Computed values

A neutral vacant ruthenium site in RuRh₂Ga₃ (P3̄m1, trigonal) (36 atoms per supercell, pure elements as reference) was studied in SOGGA11 (remark: doubtful: it includes the strain energy of another functional's geometry), where its formation energy equals 0.07 eV.
A neutral Al interstitial in CoPt2Al4 (R-3m) (28-atom cell, from the pure elements) was studied in rVV10 (remark: doubtful: it includes the strain energy of another functional's geometry), where its formation energy equals 1.99 eV.
A neutral vacant vanadium site in TiVO₄ (Pnc2, orthorhombic) (24 atoms per supercell, pure elements as reference) was studied in PBEsol, where its formation energy equals 6.70 eV.
Within SOGGA, a neutral vacant copper site (12-fold site) in Ag₂Cu (P3̄m1, trigonal) (Cu-rich environment, 36 atoms per supercell) (remark: doubtful: it includes the strain energy of another functional's geometry) is found to have a formation energy of 1.19 eV.
A neutral Ir-on-Ca antisite (14-fold site) in Ca5Ir2Bi (Fmmm) (32-atom cell, from the pure elements) was studied in LDA (remark: doubtful: it includes the strain energy of another functional's geometry), where its formation energy equals 1.97 eV.
Within r2SCAN, a neutral vacant aluminum site (next to 2 As and 2 Sb) in In₃Al₃As₂Sb₄ (Cm, monoclinic) (36 atoms per supercell, pure elements as reference) (remark: doubtful) is found to have a formation energy of 2.42 eV.
Within PBEsol, a neutral Mg-on-Ag antisite (site 1 of 3) in Sr2MgAg4Ga3 (P-4m2) (30-atom cell, from the pure elements) is found to have a formation energy of 0.07 eV.
A neutral tellurium-on-tungsten antisite defect (site 1 of 4) in TaW₄S₉Te (R3m, rhombohedral) (45 atoms per supercell, pure elements as reference) was studied in r2SCAN (remark: doubtful: it includes the strain energy of another functional's geometry), where its formation energy equals 6.12 eV.
A neutral vacant niobium site (site 1 of 3) in ordered Ta₀.₂₅Nb₀.₇₅P (Cm, monoclinic) (24 atoms per supercell, pure elements as reference) was studied in r2SCAN, where its formation energy equals 4.69 eV.
Within r²SCAN+D4, a neutral Sb vacancy in In3AlAs3Sb (Pmm2) (32-atom cell, from the pure elements) is found to have a formation energy of 3.27 eV.
A neutral vacant hydrogen site in K₃H₂F (I4/mmm, tetragonal) (30 atoms per supercell, pure elements as reference) was studied in r2SCAN, where its formation energy equals 1.20 eV.
A neutral scandium-on-lanthanum antisite defect in LaScAl₄ (C2/m, monoclinic) (36 atoms per supercell, pure elements as reference) was studied in LDA (remark: doubtful: it includes the strain energy of another functional's geometry), where its formation energy equals 0.28 eV.
A neutral vacant titanium site (next to 2 C and 1 N) in Ti₈C₃N₂ (C2/m, monoclinic) (26 atoms per supercell, pure elements as reference) was studied in r²SCAN+rVV10, where its formation energy equals 4.10 eV.
Within r2SCAN, a neutral vacant iron site in TaFe₂Al (P4/mmm, tetragonal) (32 atoms per supercell, pure elements as reference) is found to have a formation energy of 1.31 eV.
Within HSE06, a neutral vacant gold site in CoAuAgSn₂ (P3m1, trigonal) (30 atoms per supercell, pure elements as reference) (remark: doubtful: it includes the strain energy of another functional's geometry) is found to have a formation energy of 0.10 eV.
Within r2SCAN, a neutral selenium-on-sulfur antisite defect (site 1 of 6) in Cd₄Hg₃S₆Se (R3m, rhombohedral) (42 atoms per supercell, pure elements as reference) is found to have a formation energy of 0.14 eV.
Within mBEEF, a neutral vacant magnesium site (site 2 of 2) in Mg₃Pt₁₂Bi (P4/mmm, tetragonal) (32 atoms per supercell, pure elements as reference) (remark: doubtful: it includes the strain energy of another functional's geometry) is found to have a formation energy of 3.75 eV.
Within r2SCAN, a neutral O vacancy in Sc6Cu2O (P21/c) (36-atom cell, from the pure elements) is found to have a formation energy of 6.80 eV.
A neutral vacant silicon site (site 5 of 13) in ordered Sn₀.₁₈₇₅Si₀.₈₁₂₅ (Cm, monoclinic) (Si-rich environment, 32 atoms per supercell) was studied in r2SCAN (remark: doubtful), where its formation energy equals 1.88 eV.
Within r2SCAN, a neutral calcium-on-antimony antisite defect in pyrochlore Ca₂Sb₂O₇ (44 atoms per supercell, pure elements as reference) is found to have a formation energy of 2.46 eV.
Within PBEsol, a neutral vacant nickel site (site 1 of 2) in CoPtNi₆ (P6̄m2, hexagonal) (24 atoms per supercell, pure elements as reference) is found to have a formation energy of 1.47 eV.
A neutral vacant phosphorus site (next to 3 Hf and 6 Rh) in HfRhP (P31m, trigonal) (27 atoms per supercell, pure elements as reference) was studied in r2SCAN, where its formation energy equals 1.69 eV.
A neutral O interstitial in Li2TiN2 (P-3m1) (45-atom cell, from the pure elements) was studied in optB88-vdW (remark: doubtful: it includes the strain energy of another functional's geometry), where its formation energy equals 1.02 eV.
A neutral vacant silicon site (next to 2 Pt, 2 Ru and 1 Si) in Y₂Ru₃PtSi₄ (P4̄m2, tetragonal) (30 atoms per supercell, pure elements as reference) was studied in PBEsol, where its formation energy equals 3.49 eV.